DFT results

r2SCAN+rVV10 gives GaAl3Sb4 (space group I-42m) a shear modulus of 33 GPa and a Young's modulus of 83 GPa. r2SCAN gives alpha-Ta5Si3 a bulk modulus of 225 GPa. r2SCAN+U with independent particles and HSE06's gap predicts that MnTeO3 (space group Pnma) (gap: HSE06, wavelength: 589, thickness: 500) has a spread of the onset of absorption between polarisations of 0.07 eV, an absorption coefficient at 589 nm of 0.00 per μm, a limiting solar efficiency of a film 500 nm thick of 0.0 %, an electronic permittivity by independent particles of 4.59 and a Abbe number of 23.2. r2SCAN+rVV10 predicts that the (100) surface of zircon-type LuVO4 (space group I41/amd) has an ionization potential of 7.69 eV. r2SCAN+rVV10 gives MnGa4 (space group Im-3m) a shear modulus of 70 GPa and a Young's modulus of 168 GPa. HSE06 predicts that AuS2Br (space group C222_1) has a theoretical least direct gap of 1.49 eV and a theoretical band gap with spin-orbit coupling of 1.44 eV. r2SCAN predicts that YUPt6 (space group P4/mmm) has an elongation of the equilibrium shape of 1, a flatness of the equilibrium shape of 1, a mean surface energy of the equilibrium shape of 1.72 J/m², a formation energy of a 5 nm particle of -0.752 eV per atom and a sphericity of the equilibrium shape of 0.94. r2SCAN predicts that CdZn15Si8O40 (space group P1) has a volume of 13.7 Å³/atom.